First-principles data

HSE06 gives the (H_i + H_i) complex in monoclinic HfO2 (space group P2_1/c) (charge +1, spin 1/2, about C1 symmetry, nucleus: Hf with 7 O at 2.05 to 2.26 Å, 5.64 Å from the atom with the most spin) (remark: hardly checked against measurements for such a metal; this charge is never the stable one; the orbital term is left out, and may be large; the isotropic part lacks core polarization) a ¹⁷⁷Hf Fermi contact hyperfine interaction of 15.5 MHz and a dipolar ¹⁷⁷Hf hyperfine coupling constant T (A∥ = a_iso + 2T) of -0.39 MHz.